Calculated properties

The (110) surface of Cs2TlMnCl6 (Fm-3m, no. 225) (11.2 Å film) was studied in r2SCAN+rVV10 (remark: doubtful: it includes the strain energy of another functional's geometry), where its specific surface energy equals 0.3 J m⁻².